Simulation summary

| crystal | space group | theory | remark | magnetic moment [μB/atom] |
|---|---|---|---|---|
| Fr2IBr5 | C2/m, no. 12 | r2SCAN+rVV10 | - | 0.00 |
| Eu3Mg2P2Br4 | P-3m1, no. 164 | r2SCAN+rVV10 | the magnetic order is undecided | 1.91 |
| Mn2CoSn2 | Ibam, no. 72 | r2SCAN | - | 0.00 |
| LuRuO4 | P2/c, no. 13 | r2SCAN | - | 0.00 |